Relaxed structures from a DFT study of an O vacancy near the interface of HfO2/SiO2 on Si(001) (model 2)

They can include metastable forms and reference structures, such as a clean host or a free molecule. Learned potentials proposed many of the starting structures, and made any amorphous part.

A periodic cell (H8Hf66O259Si244, charge +2), relaxed in HSE06:
577
Lattice="10.8885 10.8885 0 -10.8885 10.8885 0 -0.2638 -0.329 39.0348" pbc="T T T"
O -2.933 8.019 0.199
O 7.959 8.024 0.229
O -8.133 8.156 0.25
O 2.758 8.119 0.272
O 2.666 13.51 0.346
O -8.218 13.504 0.377
Si 1.666 6.953 0.629
Si -1.864 9.206 0.573
Si 9.02 9.219 0.594
Si 1.647 17.884 0.557
Si -4.053 6.927 0.686
Si 6.842 6.936 0.733
Si 1.574 12.368 0.747
Si -3.531 12.542 0.656
Si 7.352 12.557 0.67
Si -1.922 14.36 0.747
Si -1.912 3.475 0.763
Si 3.859 9.236 0.764
Si -7.033 9.264 0.764
Si -9.312 12.383 0.838
Si -7.117 14.633 0.792
Si 3.743 14.651 0.786
Si -0.11 8.063 1.758
Si -0.108 18.963 1.755
Si -2.866 5.283 1.922
Si -5.416 13.439 1.873
Si 5.458 13.458 1.86
Si -2.858 16.163 1.934
Si -0.119 2.597 2.028
Si 2.667 10.771 2.044
Si -0.119 13.462 1.977
Si 2.6 16.261 2.023
Si 2.644 5.352 2.064
Si -5.523 8.077 2.091
Si 5.369 8.085 2.123
Si -8.209 10.771 2.089
Si -2.794 10.788 2.053
Si 8.091 10.804 2.067
Si -1.422 6.67 3.208
Si -1.415 17.559 3.208
Si 1.219 9.381 3.27
Si -6.779 12.129 3.339
Si 4.092 12.131 3.31
Si -4.191 14.837 3.336
Si 6.689 14.845 3.327
Si 1.211 14.885 3.33
Si 1.217 20.266 3.284
Si 1.229 4.002 3.367
Si 4.028 6.663 3.421
Si -4.187 9.466 3.41
Si 6.704 9.479 3.426
Si -1.367 12.065 3.396
Si 9.516 12.072 3.418
Si 4.008 17.552 3.388
Si -2.774 8.028 4.635
Si -8.218 13.497 4.649
Si 2.662 13.503 4.625
Si -2.769 18.919 4.637
Si -0.124 5.354 4.694
Si 2.599 8.042 4.667
Si -0.049 10.706 4.737
Si -2.792 13.466 4.668
Si 8.085 13.477 4.671
Si -5.523 16.166 4.741
Si -0.124 16.232 4.685
Si 5.349 16.173 4.721
Si 2.6 18.925 4.668
Si -0.051 21.594 4.747
Si -5.534 10.78 4.779
Si 5.341 10.796 4.772
Si -1.46 3.955 6.037
Si -4.148 6.667 6.012
Si 1.263 6.682 6.044
Si 3.96 9.391 6.05
Si -9.559 12.107 6.024
Si 1.328 12.112 6.011
Si -1.458 14.839 6.036
Si -4.137 17.556 6.021
Si 1.265 17.56 6.038
Si -6.928 9.384 6.053
Si -1.44 9.361 6.061
Si -4.141 12.134 6.073
Si 6.736 12.142 6.072
Si -6.897 14.827 6.08
Si 3.984 14.827 6.065
Si -1.441 20.248 6.068
Si -0.066 2.575 7.36
Si -2.817 5.308 7.398
Si 2.62 5.316 7.405
Si -5.538 8.007 7.374
Si -0.083 8.011 7.424
Si 5.351 8.011 7.371
Si -8.256 10.746 7.424
Si -2.805 10.739 7.407
Si 8.076 10.743 7.402
Si 2.631 10.753 7.418
Si -5.509 13.478 7.428
Si -0.062 13.463 7.359
Si 5.371 13.485 7.425
Si -2.81 16.194 7.403
Si 2.62 16.199 7.402
Si -0.08 18.893 7.422
Si 1.269 3.935 8.744
Si -4.176 9.355 8.739
Si 6.711 9.359 8.738
Si -1.427 12.109 8.733
Si 4.016 12.097 8.749
Si 9.456 12.11 8.732
Si 1.271 14.821 8.745
Si -1.452 6.645 8.759
Si 3.993 6.666 8.763
Si 1.269 9.38 8.773
Si -6.87 12.094 8.751
Si -4.154 14.847 8.786
Si 6.73 14.849 8.784
Si -1.448 17.532 8.763
Si 3.991 17.55 8.764
Si 1.269 20.261 8.775
Si -2.754 2.602 10.117
Si -0.111 5.271 10.108
Si -2.818 7.996 10.111
Si 2.637 8.027 10.144
Si -5.529 10.711 10.091
Si -0.133 10.708 10.105
Si 5.358 10.716 10.091
Si -8.233 13.465 10.078
Si -2.749 13.489 10.118
Si 2.657 13.466 10.08
Si -5.541 16.193 10.131
Si -0.107 16.158 10.11
Si 5.347 16.192 10.134
Si -2.818 18.887 10.109
Si 2.636 18.91 10.146
Si -0.136 21.594 10.101
Si 1.229 6.636 11.447
Si -9.627 12.083 11.357
Si -4.126 12.072 11.376
Si 1.264 12.086 11.36
Si 6.76 12.075 11.38
Si -4.163 6.646 11.49
Si -1.492 9.349 11.499
Si -6.871 9.385 11.504
Si 4.017 9.389 11.504
Si -6.879 14.799 11.474
Si 4.011 14.798 11.479
Si -4.165 17.539 11.487
Si 1.229 17.522 11.452
Si -1.494 20.239 11.5
Si -1.418 3.949 11.556
Si -1.415 14.839 11.557
Si -5.45 13.391 12.747
Si 0.015 2.515 12.804
Si 2.595 5.277 12.778
Si -0.15 7.95 12.847
Si -2.861 10.748 12.828
Si -8.314 10.777 12.755
Si 2.577 10.781 12.759
Si 8.027 10.75 12.832
Si 0.018 13.407 12.806
Si 5.44 13.392 12.756
Si 2.596 16.163 12.783
Si -0.154 18.839 12.848
Si -2.85 5.296 12.916
Si -5.473 8.034 12.86
Si 5.415 8.039 12.861
Si -2.851 16.189 12.911
Si 4 6.624 14.08
Si 1.254 9.363 14.086
Si -6.92 12.137 14.071
Si -1.4 12.066 14.102
Si 3.967 12.141 14.08
Si 9.487 12.066 14.11
Si 4.003 17.508 14.082
Si 1.252 20.248 14.086
Si 1.374 3.84 14.215
Si -4.166 14.703 14.222
Si 1.375 14.732 14.223
Si 6.726 14.7 14.235
Si -1.545 6.685 14.333
Si -4.223 9.473 14.301
Si 6.661 9.479 14.305
Si -1.552 17.577 14.335
Si -8.084 8.163 15.349
Si -5.934 15.783 15.301
Si -0.369 15.806 15.349
Si 4.956 15.782 15.31
Si -0.363 4.914 15.351
Si 2.805 8.168 15.352
Si -0.248 10.534 15.43
Si -7.496 13.996 15.408
Si 3.391 13.998 15.422
Si -0.249 21.419 15.434
Si -2.516 2.648 15.541
Si -6.013 10.526 15.508
Si 4.873 10.533 15.519
Si -2.52 13.539 15.521
Si -2.603 8.448 15.669
Si 8.278 8.453 15.677
O -1.472 3.849 15.902
O -7.022 9.29 15.884
O 3.867 9.293 15.89
O -1.478 14.738 15.893
O -1.366 9.464 16.006
O -1.368 20.352 16.013
O 2.098 7.461 16.641
H -10.491 11.165 16.617
H 0.396 11.17 16.614
O 2.096 18.343 16.638
H 5.259 5.246 16.718
O 0.425 5.341 16.691
H 5.261 16.139 16.726
O 0.407 16.232 16.696
O -2.853 12.762 16.924
O 8.05 12.764 16.95
O -5.82 11.262 16.964
O 5.063 11.269 16.976
O -7.086 13.583 16.981
O 3.794 13.583 16.996
O -3.309 8.28 17.167
O 7.565 8.293 17.173
Si 1.18 6.468 17.49
Si 1.181 17.349 17.49
Si -6.241 12.539 17.874
Si 4.645 12.544 17.892
O 0.014 7.352 18.179
O 0.028 18.239 18.193
Si -3.29 12.3 18.408
Si 7.597 12.306 18.433
O 2.096 5.601 18.52
O -3.297 10.661 18.495
O 7.569 10.666 18.521
O 2.106 16.472 18.505
Si -3.314 9.052 18.589
Si 7.563 9.056 18.602
O -4.811 12.899 18.598
O 6.077 12.912 18.608
O -6.946 7.302 19.055
O 3.902 7.345 19.076
O -7.31 12.307 19.105
O 3.584 12.32 19.133
O -6.833 9.848 19.352
O 4.131 9.888 19.392
O -4.584 8.52 19.485
O -2.042 8.499 19.462
O 6.312 8.489 19.51
O -2.248 12.856 19.529
O -2.038 19.408 19.457
O -2.253 1.968 19.564
Si -0.557 7.838 19.584
Si -0.559 18.744 19.584
Si 3.054 6.109 19.69
Si 3.064 16.98 19.676
Si -6.157 8.469 19.83
Si 4.735 8.478 19.861
O 4.136 5.065 20.243
Si -7.273 11.142 20.183
Si 3.622 11.159 20.217
O 0.545 8.707 20.317
O 4.122 15.927 20.258
O 0.534 19.625 20.317
O -0.915 6.513 20.523
O -0.93 17.427 20.53
O -0.406 3.697 20.611
O -0.413 14.588 20.567
O -4.162 5.709 20.735
O -4.153 16.593 20.749
Si -1.244 2.299 20.811
Si -1.248 13.187 20.778
O 2.016 6.491 20.912
O 2.217 10.699 20.944
O 2.019 17.401 20.877
O -0.163 1.055 21.001
O -8.66 10.723 20.963
O -0.173 11.939 20.981
Si -5.514 15.904 21.273
Si 5.376 15.904 21.273
O -6.663 8.305 21.387
O 4.211 8.3 21.411
O -6.274 11.477 21.393
O 4.566 11.514 21.467
Hf -2.658 6.636 21.59
Hf -2.674 17.547 21.603
Hf 1.965 8.431 21.694
O -5.355 14.36 21.682
O 5.559 14.368 21.697
Hf 1.975 19.335 21.665
Hf 0.228 5.172 21.812
O -3.871 10.428 21.791
Hf 0.214 16.057 21.772
O 6.96 10.438 21.851
Si 1 11.343 21.906
Si -9.875 11.365 21.931
O -2.091 2.338 22.208
O -2.108 13.237 22.165
O -1.816 8.583 22.282
O -1.857 19.531 22.302
Si -5.232 11.029 22.494
O -4.106 7.856 22.569
O 6.761 7.851 22.597
Si 5.6 11.031 22.566
O -1.754 5.374 22.718
Si -3.245 9.246 22.706
O -10.191 9.94 22.702
O 0.679 9.927 22.69
O -1.759 16.265 22.706
O -5.85 5.673 22.788
O 5.04 5.654 22.794
Si 7.586 9.258 22.763
O 1.617 12.396 22.922
O 0.561 18.141 22.927
O 0.556 7.241 22.976
O -9.272 12.418 22.957
O 2.049 4.924 23.15
O -0.037 14.596 23.098
O 2.044 15.805 23.093
O -0.03 3.721 23.151
O -7.998 8.096 23.482
O 2.877 8.088 23.517
O -4.897 12.297 23.469
O 5.961 12.29 23.545
Hf -5.985 7.675 23.581
Hf 4.882 7.667 23.616
O -5.588 9.875 23.603
O 5.227 9.858 23.642
Hf -5.538 14.394 23.614
Hf 5.367 14.393 23.627
Hf -1.801 3.257 23.921
Hf -1.812 14.153 23.879
Hf -0.512 19.616 23.93
Hf -0.508 8.728 23.976
Hf 1.591 13.993 24.116
Hf 1.59 3.119 24.177
O -2.937 9.825 24.19
O -3.709 3.916 24.284
O 7.845 9.814 24.266
O -3.734 14.793 24.273
O -7.225 13.665 24.394
O 3.662 13.664 24.352
Hf 1.971 17.335 24.396
Hf 1.975 6.455 24.464
O -1.929 18.47 24.894
O -1.902 7.582 24.961
O 3.822 6.502 25.205
O -4.735 7.447 25.234
Hf -4.227 11.25 25.205
O -2.642 12.677 25.236
O -0.146 13.227 25.206
O 3.791 17.45 25.209
O -0.148 2.339 25.253
O 6.135 7.469 25.262
Hf 6.607 11.267 25.314
O 8.246 12.69 25.293
O 0.642 16.059 25.339
O 0.698 5.134 25.423
O -0.029 10.156 25.376
O -0.115 21.026 25.378
O 0.665 18.617 25.539
O 0.669 7.744 25.615
O -1.784 4.404 25.944
O -5.666 15.213 25.922
O 5.214 15.242 25.859
O -1.802 15.28 25.879
O 2.013 14.184 26.142
Hf -0.931 17.123 26.077
O 2.025 3.2 26.222
Hf -0.887 6.234 26.154
O -5.078 12.78 26.181
Hf -1.12 0.791 26.32
Hf -3.315 8.507 26.329
Hf 7.572 8.547 26.314
Hf -1.105 11.662 26.281
O 5.82 12.838 26.265
Hf -3.725 3.583 26.401
O -5.212 9.965 26.357
Hf -3.716 14.42 26.394
O 5.639 10 26.467
Hf -6.959 13.616 26.503
Hf 3.89 13.62 26.473
O -2.709 10.452 26.561
O 8.152 10.496 26.627
Hf -5.679 6.269 26.723
Hf 5.231 6.268 26.757
Hf 1.095 9.318 27.042
Hf 0.205 14.518 27.02
Hf 0.964 20.107 26.997
Hf 0.252 3.606 27.117
O 2.991 8.86 27.32
O 3.317 11.849 27.251
O -7.475 11.859 27.413
O -1.732 18.58 27.367
O -4.03 5.229 27.52
O -1.86 7.538 27.457
O -8.021 9.105 27.519
O -3.968 16.087 27.497
O -1.178 13.142 27.682
O -1.067 2.193 27.759
O 6.427 7.733 27.798
O -4.577 7.784 27.782
O -0.232 16.37 27.841
O -0.157 5.471 27.908
O -10.766 10.775 27.895
O 0.059 10.863 27.855
Hf -6.274 10.188 28.049
O 3.857 6.209 28.232
Hf 4.468 10.183 28.175
O 3.825 17.095 28.2
O -3.697 13.646 28.32
O 7.339 13.727 28.324
O -7.02 14.396 28.411
O 3.815 14.359 28.365
O 0.757 8.03 28.52
O 1.1 13.521 28.527
O 0.787 18.825 28.509
O 1.161 2.586 28.658
O -4.392 10.141 29.032
O 6.457 10.13 29.119
Hf 2.736 7.672 29.239
Hf 2.843 12.639 29.219
Hf 2.756 18.529 29.207
Hf -0.966 7.12 29.314
O 4.72 11.859 29.339
Hf -1.003 18.021 29.252
O 2.515 10.388 29.367
Hf -7.93 12.775 29.358
Hf -0.257 1.19 29.526
Hf -3.709 4.533 29.522
O -6.476 8.697 29.549
O -6.277 11.626 29.546
Hf -0.377 12.199 29.458
Hf 6.69 12.189 29.543
Hf -3.736 15.353 29.5
O 4.461 8.592 29.578
O -2.279 11.639 29.705
O 8.687 11.588 29.658
Hf -4.279 12.155 29.655
O -2.045 16.359 29.716
O -1.991 5.438 29.769
Hf -4.491 8.156 29.823
Hf 6.427 8.153 29.81
O 5.912 6.001 29.961
O -4.975 6.067 29.965
Hf 4.118 15.581 30.033
O -2.363 19.308 30.027
Hf 4.153 4.787 30.065
O -2.367 8.394 30.07
O -5.259 14.056 30.311
O 5.685 14.135 30.261
O 2.688 6.009 30.495
O 2.692 16.92 30.518
O -9.247 11.744 30.569
O 1.425 12.179 30.591
O -0.367 10.426 30.8
O 2.9 14.122 30.849
O 2.88 3.23 30.92
O 1.909 19.24 30.945
O -0.411 21.278 30.943
O -0.142 6.406 31.007
O -0.412 13.744 31.031
O -0.193 17.433 31.004
O -0.31 2.712 31.088
O 1.877 8.248 31.057
O -2.997 3.768 31.34
Hf 1.688 10.23 31.259
Hf -2.34 10.289 31.291
Hf 8.452 10.323 31.288
O -3.022 14.626 31.274
O 7.037 12.002 31.49
Hf -1.19 15.607 31.474
Hf -1.145 4.653 31.558
O -4.125 9.187 31.65
O -3.862 11.992 31.581
O 6.777 9.147 31.682
Hf -9.536 10.002 31.915
Hf 1.391 2.69 32.135
Hf 1.348 13.647 32.054
O 4.93 15.661 32.136
Hf 1.563 17.494 32.145
Hf 1.551 6.556 32.245
O 3.412 10.394 32.159
O -5.907 15.653 32.162
O -7.639 10.346 32.301
Hf 6.169 13.788 32.321
Hf -4.701 13.782 32.373
O 0.792 15.567 32.411
O 0.827 4.545 32.49
O -5.561 7.471 32.624
O 5.332 7.458 32.656
O -6.191 12.525 32.879
O 4.757 12.517 32.888
O 1.172 11.664 32.961
Si -4.706 8.762 33.123
O -2.013 16.194 33.117
O -1.831 5.34 33.244
Si -6.18 6.045 33.157
Si 4.738 6.026 33.193
Si 6.186 8.741 33.155
O -2.027 10.351 33.245
O 8.808 10.41 33.248
O -9.814 11.677 33.191
O 3.163 6.206 33.348
Si 4.242 11.07 33.349
O 3.127 17.165 33.313
Si -6.683 11.074 33.368
O 0.85 19.165 33.355
O 0.62 7.659 33.581
O -5.536 9.994 33.758
O 5.366 9.98 33.793
O -3.477 8.438 34.135
O 7.433 8.44 34.161
O -4.223 14.328 34.205
O 6.575 14.281 34.166
O 1.582 13.579 34.386
O 1.644 2.697 34.528
O -5.329 5.796 34.486
O 5.601 5.815 34.521
Si 1.713 11.882 34.474
Si -2.34 9.538 34.617
Si 8.53 9.585 34.615
O 3.215 11.344 34.611
O -7.635 11.37 34.693
Si -9.131 11.921 34.657
Si -1.586 16.158 34.654
Si -1.627 5.175 34.83
O -0.592 17.406 34.837
O -0.681 14.832 34.95
Si 0.206 18.799 34.852
O -0.691 3.846 35.041
Si 0.073 7.685 35.09
Si -4.495 4.605 35.2
O -0.957 8.931 35.217
Si -4.381 15.566 35.224
O -0.923 19.905 35.164
O -0.826 6.4 35.466
Si 0.791 14.537 35.529
Si 0.787 3.635 35.637
O -3.012 5.067 35.636
O -2.897 16.147 35.59
O 0.8 11.352 35.671
O 1.619 4.967 35.818
O -3.001 10.378 35.842
O -10.011 11.333 35.843
O 1.634 15.862 35.761
O 7.885 10.391 35.864
O 1.427 18.518 35.897
O 1.36 7.588 36.103
O 5.508 15.206 36.51
O -5.221 15.262 36.562
Si 1.956 17.168 36.681
Si 1.962 6.231 36.788
O 0.67 13.63 36.849
O 3.582 6.192 36.941
O 3.564 17.133 36.901
O 0.681 2.739 36.97
Si 0.214 12.075 37.012
O -1.384 1.1 37.084
Si 0.21 1.191 37.133
O -1.382 11.985 37.054
Si -2.546 10.882 37.313
Si 8.336 10.89 37.338
Si 4.737 5.224 37.581
Si 4.686 16.13 37.551
O -3.763 11.592 38.13
O 7.117 11.6 38.147
O 1.114 16.991 38.063
O 1.165 5.96 38.179
O -1.889 9.676 38.191
O 8.988 9.674 38.201
O 0.832 11.422 38.337
H -1.782 3.518 38.413
O 3.991 4.094 38.438
O -5.14 6.109 38.397
H -1.81 14.418 38.395
O 3.916 15.055 38.447
O 5.733 6.129 38.461
O -10.116 11.407 38.465
H 4.237 9.496 38.594
H -6.663 9.553 38.604
